We ran r2SCAN+rVV10 on C14H10N2OS [Pc] and found that its density of states effective mass for electrons is 5.1 m0, its effective density of states in the conduction band at 300 K is 2.9e+20 cm^-3, its energy separation to the next conduction band is 0.00 eV, its hole effective mass mh* is 1.5 m0, its DOS effective mass m*_DOS (holes) is 3.0 m0 and its VB effective density of states at 300 K is 1.3e+20 cm^-3.
When Na2Al2O(BO3)2 [P-31c] is calculated with r2SCAN, the density of states effective mass for electrons is 0.53 m0, the effective density of states in the conduction band at 300 K is 9.7e+18 cm^-3, the energy separation to the next conduction band is 0.56 eV, the hole effective mass mh* is 8.9 m0, the DOS effective mass m*_DOS (holes) is 13 m0 and the VB effective density of states at 300 K is 1.2e+21 cm^-3.
We ran r2SCAN on Sr2InGaO5 [Cmc21] and found that its density of states effective mass for electrons is 0.33 m0, its effective density of states in the conduction band at 300 K is 4.8e+18 cm^-3, its energy separation to the next conduction band is 1.24 eV, its hole effective mass mh* is 2.9 m0, its DOS effective mass m*_DOS (holes) is 8.0 m0 and its VB effective density of states at 300 K is 5.6e+20 cm^-3.
We ran r2SCAN+rVV10 on Cs3Er2NpS6 [C2/m] and found that its density of states effective mass for electrons is 0.82 m0, its effective density of states in the conduction band at 300 K is 1.9e+19 cm^-3, its energy of the next same-spin conduction band above the lowest conduction band is 0.03 eV, its hole effective mass mh* is 8.2 m0, its DOS effective mass m*_DOS (holes) is 7.1 m0 and its VB effective density of states at 300 K is 4.8e+20 cm^-3.
We ran r2SCAN+rVV10 on KNa2PSe4 [P-421c] and found that its density of states effective mass for electrons is 0.60 m0, its effective density of states in the conduction band at 300 K is 1.2e+19 cm^-3, its energy separation to the next conduction band is 0.98 eV, its hole effective mass mh* is 1.7 m0, its DOS effective mass m*_DOS (holes) is 1.6 m0 and its VB effective density of states at 300 K is 5.1e+19 cm^-3.
When CoV5O12 [P1] is calculated with r2SCAN+U, the density of states effective mass for electrons is 4.4 m0, the effective density of states in the conduction band at 300 K is 2.3e+20 cm^-3, the energy of the next same-spin conduction band above the lowest conduction band is 0.01 eV, the energy of the opposite-spin conduction band minimum above the CBM is 0.29 eV, the hole effective mass mh* is 2.8 m0 and the DOS effective mass m*_DOS (holes) is 1.8 m0.
When Rb2NiPt2S4 [Fmmm] is calculated with r2SCAN+rVV10, the density of states effective mass for electrons is 1.8 m0, the effective density of states in the conduction band at 300 K is 6.2e+19 cm^-3, the energy separation to the next conduction band is 0.83 eV, the hole effective mass mh* is 1.8 m0, the DOS effective mass m*_DOS (holes) is 1.6 m0 and the VB effective density of states at 300 K is 5.3e+19 cm^-3.
We ran r2SCAN on Sr2IrTaO6 [Fm-3m] and found that its density of states effective mass for electrons is 3.9 m0, its effective density of states in the conduction band at 300 K is 1.9e+20 cm^-3, its energy separation to the next conduction band is 0.00 eV, its hole effective mass mh* is 1.7 m0, its DOS effective mass m*_DOS (holes) is 11 m0 and its VB effective density of states at 300 K is 8.6e+20 cm^-3.
We ran r2SCAN+rVV10 on Cd5Te4S [R3m] and found that its density of states effective mass for electrons is 0.12 m0, its effective density of states in the conduction band at 300 K is 1e+18 cm^-3, its energy separation to the next conduction band is 1.19 eV, its hole effective mass mh* is 0.74 m0, its DOS effective mass m*_DOS (holes) is 1.4 m0 and its VB effective density of states at 300 K is 4.3e+19 cm^-3.
When LiTlS2 [I-42d] is calculated with r2SCAN, the density of states effective mass for electrons is 0.31 m0, the effective density of states in the conduction band at 300 K is 4.3e+18 cm^-3, the energy separation to the next conduction band is 1.33 eV, the hole effective mass mh* is 1.1 m0, the DOS effective mass m*_DOS (holes) is 2.1 m0 and the VB effective density of states at 300 K is 7.5e+19 cm^-3.
We ran r2SCAN on K2TaF7 [Pnma] and found that its density of states effective mass for electrons is 23 m0, its effective density of states in the conduction band at 300 K is 2.7e+21 cm^-3, its energy separation to the next conduction band is 0.00 eV, its hole effective mass mh* is 35 m0, its DOS effective mass m*_DOS (holes) is 26 m0 and its VB effective density of states at 300 K is 3.3e+21 cm^-3.
When Cs3Ac2NpTe6 [C2/m] is calculated with r2SCAN+rVV10, the density of states effective mass for electrons is 0.84 m0, the effective density of states in the conduction band at 300 K is 1.9e+19 cm^-3, the energy of the next same-spin conduction band above the lowest conduction band is 0.11 eV, the energy of the opposite-spin conduction band minimum above the CBM is 0.12 eV, the hole effective mass mh* is 1.9 m0 and the DOS effective mass m*_DOS (holes) is 1.0 m0.
When Tl4V3F10 [I4/mmm] is calculated with r2SCAN+U, the density of states effective mass for electrons is 1.6 m0, the effective density of states in the conduction band at 300 K is 4.9e+19 cm^-3, the energy of the next same-spin conduction band above the lowest conduction band is 0.00 eV, the DOS effective mass m*_DOS (holes) is 43 m0, the VB effective density of states at 300 K is 7.1e+21 cm^-3 and the separation of the two highest valence bands in the VBM spin channel is 0.00 eV.
When Ca3Te2Se [Immm] is calculated with r2SCAN+rVV10, the density of states effective mass for electrons is 0.90 m0, the effective density of states in the conduction band at 300 K is 2.2e+19 cm^-3, the energy separation to the next conduction band is 0.48 eV, the hole effective mass mh* is 0.46 m0, the DOS effective mass m*_DOS (holes) is 0.51 m0 and the VB effective density of states at 300 K is 9.1e+18 cm^-3.
We ran r2SCAN+rVV10 on BaCeCu2Cl8 [P-3] and found that its density of states effective mass for electrons is 36 m0, its effective density of states in the conduction band at 300 K is 5.3e+21 cm^-3, its energy separation to the next conduction band is 0.06 eV, its hole effective mass mh* is 27 m0, its DOS effective mass m*_DOS (holes) is 27 m0 and its VB effective density of states at 300 K is 3.5e+21 cm^-3.
When MnGeO3 [C2/c] is calculated with r2SCAN+U, the density of states effective mass for electrons is 0.36 m0, the effective density of states in the conduction band at 300 K is 5.5e+18 cm^-3, the energy of the next same-spin conduction band above the lowest conduction band is 2.07 eV, the hole effective mass mh* is 3.5 m0, the DOS effective mass m*_DOS (holes) is 3.7 m0 and the VB effective density of states at 300 K is 1.8e+20 cm^-3.
We ran r2SCAN+U+rVV10 on Mn(OH)F [R3m] and found that its density of states effective mass for electrons is 0.50 m0, its effective density of states in the conduction band at 300 K is 8.9e+18 cm^-3, its energy of the next same-spin conduction band above the lowest conduction band is 2.07 eV, its hole effective mass mh* is 14 m0, its DOS effective mass m*_DOS (holes) is 17 m0 and its VB effective density of states at 300 K is 1.7e+21 cm^-3.
When Ag3CoF6 [Immm] is calculated with r2SCAN+U, the density of states effective mass for electrons is 0.54 m0, the effective density of states in the conduction band at 300 K is 9.9e+18 cm^-3, the energy separation to the next conduction band is 1.70 eV, the hole effective mass mh* is 1.9 m0, the DOS effective mass m*_DOS (holes) is 6.4 m0 and the VB effective density of states at 300 K is 4e+20 cm^-3.
We ran r2SCAN+rVV10 on ZnScInSe3 [P21/m] and found that its density of states effective mass for electrons is 1.4 m0, its effective density of states in the conduction band at 300 K is 4.2e+19 cm^-3, its energy separation to the next conduction band is 0.00 eV, its hole effective mass mh* is 0.65 m0, its DOS effective mass m*_DOS (holes) is 1.1 m0 and its VB effective density of states at 300 K is 2.8e+19 cm^-3.
We ran r2SCAN+U on CsNiAsO4 [R-3] and found that its density of states effective mass for electrons is 0.43 m0, its effective density of states in the conduction band at 300 K is 7.2e+18 cm^-3, its energy of the next same-spin conduction band above the lowest conduction band is 0.52 eV, its hole effective mass mh* is 15 m0, its DOS effective mass m*_DOS (holes) is 14 m0 and its VB effective density of states at 300 K is 1.4e+21 cm^-3.
When Ba2OBrF [P3m1] is calculated with r2SCAN+rVV10, the density of states effective mass for electrons is 0.45 m0, the effective density of states in the conduction band at 300 K is 7.6e+18 cm^-3, the energy separation to the next conduction band is 1.06 eV, the hole effective mass mh* is 7.0 m0, the DOS effective mass m*_DOS (holes) is 17 m0 and the VB effective density of states at 300 K is 1.7e+21 cm^-3.
We ran r2SCAN on K2CaHgF6 [P21/c] and found that its density of states effective mass for electrons is 0.79 m0, its effective density of states in the conduction band at 300 K is 1.8e+19 cm^-3, its energy separation to the next conduction band is 0.56 eV, its hole effective mass mh* is 4.0 m0, its DOS effective mass m*_DOS (holes) is 14 m0 and its VB effective density of states at 300 K is 1.3e+21 cm^-3.
When SrSnO3 [P4/mbm] is calculated with r2SCAN, the density of states effective mass for electrons is 0.29 m0, the effective density of states in the conduction band at 300 K is 3.9e+18 cm^-3, the energy separation to the next conduction band is 3.49 eV, the hole effective mass mh* is 1.7 m0, the DOS effective mass m*_DOS (holes) is 3.2 m0 and the VB effective density of states at 300 K is 1.4e+20 cm^-3.
We ran r2SCAN+rVV10 on Np2H2Br3Cl [P3m1] and found that its density of states effective mass for electrons is 18 m0, its effective density of states in the conduction band at 300 K is 2e+21 cm^-3, its energy of the next same-spin conduction band above the lowest conduction band is 0.00 eV, its energy of the opposite-spin conduction band minimum above the CBM is 0.04 eV, its hole effective mass mh* is 38 m0 and its DOS effective mass m*_DOS (holes) is 14 m0.
We ran r2SCAN+rVV10 on K2BaThSe4 [P2/m] and found that its density of states effective mass for electrons is 0.92 m0, its effective density of states in the conduction band at 300 K is 2.2e+19 cm^-3, its energy separation to the next conduction band is 0.76 eV, its hole effective mass mh* is 1.2 m0, its DOS effective mass m*_DOS (holes) is 2.0 m0 and its VB effective density of states at 300 K is 7.3e+19 cm^-3.
When CsTlGa2Cl8 [R-3] is calculated with r2SCAN+rVV10, the density of states effective mass for electrons is 0.60 m0, the effective density of states in the conduction band at 300 K is 1.2e+19 cm^-3, the energy separation to the next conduction band is 0.68 eV, the hole effective mass mh* is 4.4 m0, the DOS effective mass m*_DOS (holes) is 11 m0 and the VB effective density of states at 300 K is 9.2e+20 cm^-3.
We ran r2SCAN on Ti3O3N2 [Cm] and found that its density of states effective mass for electrons is 3.3 m0, its effective density of states in the conduction band at 300 K is 1.5e+20 cm^-3, its energy separation to the next conduction band is 0.04 eV, its hole effective mass mh* is 1.6 m0, its DOS effective mass m*_DOS (holes) is 1.6 m0 and its VB effective density of states at 300 K is 5.1e+19 cm^-3.
When KTlIn2I4 [P2/m] is calculated with r2SCAN+rVV10, the density of states effective mass for electrons is 0.48 m0, the effective density of states in the conduction band at 300 K is 8.3e+18 cm^-3, the energy separation to the next conduction band is 0.17 eV, the hole effective mass mh* is 0.34 m0, the DOS effective mass m*_DOS (holes) is 0.50 m0 and the VB effective density of states at 300 K is 8.8e+18 cm^-3.
We ran r2SCAN+rVV10 on RbKSiSeS2 [C2/m] and found that its density of states effective mass for electrons is 1.1 m0, its effective density of states in the conduction band at 300 K is 3e+19 cm^-3, its energy separation to the next conduction band is 0.87 eV, its hole effective mass mh* is 1.9 m0, its DOS effective mass m*_DOS (holes) is 2.4 m0 and its VB effective density of states at 300 K is 9.2e+19 cm^-3.
We ran r2SCAN on MgGeSiO5 [C2/c] and found that its density of states effective mass for electrons is 0.39 m0, its effective density of states in the conduction band at 300 K is 6.2e+18 cm^-3, its energy separation to the next conduction band is 1.78 eV, its hole effective mass mh* is 3.0 m0, its DOS effective mass m*_DOS (holes) is 8.5 m0 and its VB effective density of states at 300 K is 6.2e+20 cm^-3.
When CoTe2O5 [Pnma] is calculated with r2SCAN+U, the density of states effective mass for electrons is 2.5 m0, the effective density of states in the conduction band at 300 K is 9.8e+19 cm^-3, the energy of the next same-spin conduction band above the lowest conduction band is 0.05 eV, the hole effective mass mh* is 3.8 m0, the DOS effective mass m*_DOS (holes) is 3.1 m0 and the VB effective density of states at 300 K is 1.3e+20 cm^-3.
We ran r2SCAN+rVV10 on C6H14Cl2CuN6O4 [P21/c] and found that its density of states effective mass for electrons is 11 m0, its effective density of states in the conduction band at 300 K is 9.6e+20 cm^-3, its energy of the next same-spin conduction band above the lowest conduction band is 0.00 eV, its energy of the opposite-spin conduction band minimum above the CBM is 2.92 eV, its hole effective mass mh* is 13 m0 and its DOS effective mass m*_DOS (holes) is 6.8 m0.